{"formula": "YIrAl₄", "sg": "Cmcm", "xc": "r²SCAN", "nearest neighbours (Ir–Al) [Å]": 2.41, "nearest neighbours (Al–Al) [Å]": 2.64, "nearest neighbours (Y–Al) [Å]": 3.00}
{"formula": "InOF-1 (C₁₆H₈In₂O₁₀)", "xc": "r2SCAN+rVV10", "nearest neighbours (H–O) [Å]": 0.96, "nearest neighbours (H–C) [Å]": 1.08, "nearest neighbours (C–O) [Å]": 1.26, "nearest neighbours (C–C) [Å]": 1.39, "nearest neighbours (In–O) [Å]": 2.11}
{"formula": "BaRh2Al5", "sg": "Immm", "xc": "r²SCAN", "nearest neighbours (Rh–Al) [Å]": 2.35, "nearest neighbours (Ba–Al) [Å]": 3.57}
{"formula": "Sr₃ZnIn₂", "sg": "Cmmm", "xc": "r²SCAN", "nearest neighbours (Sr–Zn) [Å]": 3.38, "nearest neighbours (Sr–In) [Å]": 3.48}
{"formula": "Ba₄Ru₃OsO₁₂", "sg": "R3̄m", "xc": "r²SCAN", "nearest neighbours (Os–O) [Å]": 1.95, "nearest neighbours (Ru–O) [Å]": 1.99, "nearest neighbours (Ba–O) [Å]": 2.77}
{"formula": "MgFeP₄O₁₂", "sg": "C2/c", "xc": "r2SCAN+U", "nearest neighbours (P–O) [Å]": 1.47, "nearest neighbours (Mg–O) [Å]": 2.00, "nearest neighbours (Fe–O) [Å]": 2.03}
{"formula": "Ti3NiPd3As4", "sg": "Pm", "xc": "r²SCAN", "nearest neighbours (Ni–As) [Å]": 2.36, "nearest neighbours (Pd–As) [Å]": 2.42, "nearest neighbours (Ti–As) [Å]": 2.54}
{"formula": "HfZr₂Se₆", "sg": "P3̄m1", "xc": "r2SCAN+rVV10", "nearest neighbours (Hf–Se) [Å]": 2.67, "nearest neighbours (Zr–Se) [Å]": 2.69}
{"formula": "Sc₂Ga₃", "sg": "Fdd2", "xc": "r²SCAN", "nearest neighbours (Ga–Ga) [Å]": 2.60, "nearest neighbours (Sc–Ga) [Å]": 2.84}
{"formula": "HfV₄S₈", "sg": "P6₃/mmc", "xc": "r²SCAN", "nearest neighbours (V–S) [Å]": 2.33, "nearest neighbours (Hf–S) [Å]": 2.52}
{"formula": "Sc3BS6", "sg": "Cmc21", "xc": "r²SCAN", "nearest neighbours (B–S) [Å]": 1.93, "nearest neighbours (Sc–S) [Å]": 2.51}
{"formula": "Au₂GaBr₆", "sg": "C2/c", "xc": "r2SCAN+rVV10", "nearest neighbours (Ga–Br) [Å]": 2.29, "nearest neighbours (Au–Br) [Å]": 2.47}
{"formula": "LaIr4In2Ge4", "sg": "I-42m", "xc": "r²SCAN", "nearest neighbours (Ir–Ge) [Å]": 2.38, "nearest neighbours (Ir–In) [Å]": 2.74, "nearest neighbours (La–Ge) [Å]": 3.21}
{"formula": "YFe₅P₃", "sg": "Pnma", "xc": "r²SCAN", "nearest neighbours (Fe–P) [Å]": 2.27, "nearest neighbours (Y–P) [Å]": 2.82}
{"formula": "BiMgTiO₅", "sg": "P2₁/c", "xc": "r²SCAN", "nearest neighbours (Ti–O) [Å]": 1.83, "nearest neighbours (Mg–O) [Å]": 1.99, "nearest neighbours (Bi–O) [Å]": 2.17}
{"formula": "CsCoUS₃", "sg": "Cmcm", "xc": "r2SCAN+rVV10", "nearest neighbours (Co–S) [Å]": 2.27, "nearest neighbours (U–S) [Å]": 2.69, "nearest neighbours (Cs–S) [Å]": 3.46}
{"formula": "Cu₂AuInS₄", "sg": "I4̄2m", "xc": "r²SCAN", "nearest neighbours (Cu–S) [Å]": 2.27, "nearest neighbours (Au–S) [Å]": 2.45, "nearest neighbours (In–S) [Å]": 2.49}
{"formula": "TaCo₃", "sg": "R3̄m", "xc": "r²SCAN", "nearest neighbours (Co–Co) [Å]": 2.43, "nearest neighbours (Ta–Co) [Å]": 2.55}
{"formula": "Au₃O₄", "sg": "P2₁/c", "xc": "r²SCAN", "nearest neighbours (Au–O) [Å]": 2.02}
{"formula": "Co₁₂In₄C₃", "sg": "P4/mmm", "xc": "r²SCAN", "nearest neighbours (Co–C) [Å]": 1.87, "nearest neighbours (Co–Co) [Å]": 2.60, "nearest neighbours (Co–In) [Å]": 2.66}
{"formula": "Pd2Zn3Si", "sg": "Fd-3m", "xc": "r²SCAN", "nearest neighbours (Pd–Si) [Å]": 2.48, "nearest neighbours (Pd–Zn) [Å]": 2.53}
{"formula": "LiCr₂PaO₈", "sg": "I4̄m2", "xc": "r²SCAN", "nearest neighbours (Cr–O) [Å]": 1.64, "nearest neighbours (Pa–O) [Å]": 2.13, "nearest neighbours (Li–O) [Å]": 2.25}
{"formula": "Zr₃RuS₆", "sg": "R3̄", "xc": "r²SCAN", "nearest neighbours (Ru–S) [Å]": 2.43, "nearest neighbours (Zr–S) [Å]": 2.56}
{"formula": "K₄BeBi₂", "sg": "R3̄m", "xc": "r2SCAN+rVV10", "nearest neighbours (Be–Bi) [Å]": 2.33, "nearest neighbours (K–Bi) [Å]": 3.54, "nearest neighbours (K–Be) [Å]": 3.62}